Computed values

r2SCAN gives Y31NbAg32 [Im-3m] (no spin) a mean atomic volume of 23.6 Å³ per atom.

r2SCAN gives Co8Ni23In [P4/mmm] a mean atomic volume of 10.9 Å³ per atom.